DFT results

CoSbO2Br in P21/m | r2SCAN+U+rVV10 shifted to the HSE06 gap | RI at 589 nm (vibration direction 28° from a) 2.22 | RI at 589 nm (along b) 2.28 | 589 nm refractive index for polarization 15° off the c-axis 2.39
LaZr$_{3}$ in P4/mmm | DFT-r2SCAN | real dielectric function ε$_{1}$(633 nm) -13 | imaginary part of the dielectric function at 633 nm 22
Sc2Pt4GaAl in P-3m1 | DFT-r2SCAN | g(E$_{F}$) 0.62 per eV per atom
YbPd$_{2}$Si$_{2}$ in I4/mmm | DFT-r2SCAN | modulus of rigidity (G) 48.0 GPa | elastic modulus (E) 128 GPa | ν 0.33 | ρ 8.65 g/cm3 | bulk modulus under hydrostatic loading 123 GPa | universal anisotropy index A^U 0.46
ScZrZn$_{2}$ in P4/mmm | DFT-r2SCAN | partial DOS of Sc 3d states at E$_{F}$ per eV and Sc atom 0.90 | partial DOS of Zr 4d states at E$_{F}$ per eV and Zr atom 1.12 | partial DOS of Zn 3d states at E$_{F}$ per eV and Zn atom 0.018
AgAlSbS$_{4}$ in Imma | DFT-r2SCAN | average volume per atom 21.1 Å³/atom
Ca$_{2}$MgAg$_{3}$Zn$_{4}$ in P$\bar{4}$m2 | DFT-r2SCAN | number of 4d electrons per silver atom in filled states 9.9 | band center ε_4d − E$_{F}$ of occupied Ag states -5.28 eV | number of 3d electrons per zinc atom in filled states 10 | band center ε_3d − E$_{F}$ of occupied Zn states -7.53 eV
SnSO$_{4}$ in P2$_{1}$/c | DFT-r2SCAN | modulus of rigidity (G) 12.3 GPa | elastic modulus (E) 29.5 GPa | ν 0.20 | ρ 3.92 g/cm3 | bulk modulus under hydrostatic loading 9.9 GPa | universal anisotropy index A^U 2.9 [experiment: SnSO4 (Pnma): density 4.15 g/cm³]
CeCs$_2$F$_{12}$Pd$_3$ in R$\bar{3}$m | DFT-r2SCAN | average partial charge on cesium by Bader partitioning 0.94 e | average partial charge on cerium by Bader partitioning 2.58 e | average partial charge on palladium by Bader partitioning 1.17 e | average partial charge on fluorine by Bader partitioning -0.66 e
Cs$_{8}$P$_{2}$S in Immm | r2SCAN+rVV10 | energy above the hull (EAH) 11 meV atom⁻¹ | cohesion energy 2.08 eV/atom | ρ 4.30 g/cm3
Cs$_{2}$MnNp$_{2}$Se$_{6}$ in C2/m | r2SCAN+rVV10 | nearest-neighbour bond length d(Mn–Se) 2.78 Å | nearest-neighbour bond length d(Np–Se) 2.83 Å | nearest-neighbour bond length d(Cs–Se) 3.58 Å
Tl$_{4}$Ni$_{7}$(PO$_{4}$)$_{6}$ in Cm | r2SCAN+U | Pugh's ratio B/G 2.07 | longitudinal acoustic velocity 5.25 km/s | S-wave velocity V$_{S}$ 2.85 km/s | mean sound speed 3.18 km/s | Θ$_{D}$ 411 K | lower limit of lattice thermal conductivity 1.1 W/m·K
Co$_2$FeO$_6$Sn in R3, 119Sn Mössbauer effect | DFT-r2SCAN | Sn Mössbauer isomer shift with respect to CaSnO$_{3}$ or SnO$_{2}$ 0.34 mm/s | nuclear quadrupole splitting of Sn -0.36 mm/s | principal EFG component V$_{zz}$ at the Sn site 4.39 ×10²¹ V/m² | η$_{Q}$(Sn) 0.00
TaRh$_{2}$Ir in P4/mmm | DFT-r2SCAN | average interband dielectric loss factor ε″ over the 800–2500 nm band 28
K$_3$La$_3$S$_8$U in R$\bar{3}$m | r2SCAN+rVV10 | energy above the hull (EAH) 40 meV atom⁻¹ | cohesion energy 5.18 eV/atom | ρ 3.78 g/cm3 | ΔE$_{f}$ with SOC -2.107 eV/atom
Ta$_{3}$Ru in Pm$\bar{3}$n | DFT-r2SCAN | E$_{f}$ -0.30 eV/atom